Simulation summary

## pristine TiN(100), Mo(C6H6)2 adsorbed, simulation cell cross-section 1.16 nm²
rev-vdW-DF2//r²SCAN+rVV10 results
remark: not checked against measurements; a structure isn't fully relaxed
energy of molecular adsorption, with negative values meaning bound: -0.72 eV

## (CH3)2NNH2* dissociation to CH3N(CH2)NH2* + H* at the (110) surface of tungsten
RPBE//rev-vdW-DF2 results
remark: not checked against measurements
ΔE_rxn (species adsorbed separately): -0.69 eV

## a-HfO2 slab with 6.7 surface OH per nm², (cyclopentadienyl)tris(dimethylamido)hafnium adsorbed on a full inhibitor layer of trichloro(propyl)silane (bound by Si(nPr)Cl3 + H* → SiC3H7Cl2* + HCl; 2.5 per nm²), simulation cell cross-section 1.19 nm²
r²SCAN+rVV10 results
remark: not checked against measurements; one patch of a glass that a learned potential made
energy of molecular adsorption, with negative values meaning bound: -0.79 eV

## the gas-phase dissociative electron attachment e⁻ + Al(O2CH) → Al⁻ + O2CH
PBE0-D3(BJ)//ωB97X-D3(BJ) results
remark: not checked against measurements
thermochemical onset at 0 K: 4.65 eV

## gaseous CFClBr2, name: dibromochlorofluoromethane
CCSD(T)//ωB97X-D3(BJ) results
remark: not checked against measurements
first adiabatic ionization energy (cation relaxes to a rearranged structure): 10.45 eV
EA_v: 0.10 eV
adiabatic electron affinity: 1.26 eV
VDE of the anion: 2.70 eV

## amorphous ternary oxide containing gallium and zinc in a mole ratio of 5 to 1, Ga atom (neighbours O at 1.83, 1.90, 2.06 and 2.10 Å; nearest metal Ga at 2.76 Å; 1.48 Å from the defect) with the most spin in its sphere at an O vacancy (charge +1; the missing O was bonded to 3 Ga; nearest metals Ga at 1.5 Å, Ga at 1.9 Å, Ga at 2.2 Å, Ga at 3.2 Å and Ga at 3.6 Å)
r²SCAN results
remark: not checked against measurements; a learned potential made the glass; this method's Ga and In couplings were 30 to 70% too small in two measured radicals; the isotropic part lacks core polarization; this form is never the stable one in HSE06
⁶⁹Ga isotropic hyperfine coupling constant: 1490 MHz
gallium-69 principal hyperfine value of least magnitude: 1442 MHz
principal ⁶⁹Ga HFCC (middle in magnitude): 1445 MHz
principal value of A(⁶⁹Ga) with the largest magnitude: 1584 MHz

## gaseous SiCl3OCH(CH2N(CH3)2)(CH3), 10 Pa mixed with 100 Pa of N2
unimolecular rate theory on CCSD(T)//PBE0-D3(BJ) results
remark: the same calculation in ωB97M-V missed its lab check on main-group rates; faster routes may be missing
log10 k_uni (k_uni in s⁻¹, summed over all one-step decomposition channels) at 100 °C: -19.1
log10 k_uni (k_uni in s⁻¹, summed over all one-step decomposition channels) at 200 °C: -12.0
log10 k_uni (k_uni in s⁻¹, summed over all one-step decomposition channels) at 300 °C: -7.4
log10 k_uni (k_uni in s⁻¹, summed over all one-step decomposition channels) at 400 °C: -4.1
temperature at which the total single-step unimolecular decomposition rate constant reaches 0.01 s⁻¹: 470 °C

## HCHO on Al-terminated θ-CuAl2(001)
rev-vdW-DF2 results
zero-point energy change on adsorption (ΔZPE): 0.09 eV
net QTAIM charge on the adsorbate: -1.69 e
Δφ on adsorption at 1.46 nm² per adsorbate: -0.10 eV
wavenumber of the stiffest harmonic adsorbate mode: 2991 cm^-1

## Al at the coincidence boundary between Mo (110) and TiN (001), Γ = 1/0.84 atoms/nm², 12:10 interface supercell, twisted by 26.2°, TiN lattice strained -1.9% and -4.1%
RPBE results
remark: the same calculation in r2SCAN missed its lab check; an idealized interface, with no sites tried inside the TiN; the fracture surfaces are metastable
Rice-Wang change in work of separation per solute atom, solute on the Mo fracture surface (negative if embrittling): -0.90 eV

## the gas-phase reaction WOF4(PH3) → WOF4 + PH3
a collision-limit estimate on ωB97M-V//PBE0-D3(BJ) results
remark: not checked against measurements
upper limit of log10 k∞ (k∞ in s⁻¹) at 200 °C: 11.6
upper limit of log10 k∞ (k∞ in s⁻¹) at 300 °C: 12.3
upper limit of log10 k∞ (k∞ in s⁻¹) at 400 °C: 12.9

## gaseous IrHF2, name: difluorohydridoiridium
B2GP-PLYP-D3(BJ)//ωB97X-D3(BJ) results
remark: not checked against measurements
IE_v: 10.47 eV
IP_ad: 10.41 eV
EA_v: 2.10 eV
adiabatic electron affinity: 2.44 eV
VDE of the anion: 2.80 eV

## nitrogen replacing a dangling-bond germanium atom back-bonded to three germanium atoms close to the Ge(001)–Al2O3 interface, at a depth of 0.5 Å in Ge, measured from interface 2 between its lower (001) face and Al2O3
HSE results
remark: one site in one model; this method missed its lab check
A_iso(73Ge) of the atom with the highest spin population, q = -1: -147.2 MHz

## Al(Me-amd)I adsorbed on Al/Co-terminated CoAl(110), Me-amd: N,N'-dimethylacetamidinate
RPBE//rev-vdW-DF2 results
remark: the same calculation in rev-vdW-DF2 missed its lab check; a bond is so stretched that an adsorbate may be little more than its pieces
formation energy w.r.t. Al(s) + CH4(g) + NH3(g) + HI(g) + H2(g): 1.69 eV

## reaction Ru(acac)3(g) + 3/4 (CH3)3CNH2(g) → Ru(s) + 57/8 C2H4(g) + 3 CO2(g) + 3/4 HCN(g), acac: acetylacetonate
ωB97M(2) with measured sublimation enthalpies results
remark: the same calculation in ωB97M-V missed its lab check
enthalpy of reaction at 298 K: 5.04 eV

## third intermediate in the aqueous cleavage of the Si-O bond of Si(OSiH3)(OH)2-OSiH3 (a cluster model of SiO2) by water (helped by NH4⁺), 3 further explicit waters, etchant at 1 mol/L, associative path; at this point: adduct
ωB97M-V/SMD//B3LYP-D4 results
bond order (Wiberg) of the Si–O linkage to the departing fragment: 0.32
IAO charge on the central Si atom: 1.87 e
intrinsic atomic orbital (IAO) charge of the departing oxygen: -0.84 e

## CpH adsorbed on Co/Si-terminated CoSi2(110)
optB88-vdW//rev-vdW-DF2 results
remark: the same calculation in rev-vdW-DF2 missed its lab check
adsorption energy, with more negative values meaning stronger binding: -1.51 eV
energy of formation from CH4(g) and H2(g): 4.46 eV